First-principles data

rutile ZnF₂ (001) surface in P4₂/mnm, 4.7 Å film | DFT-PBEsol | E_surf 0.8 J m⁻²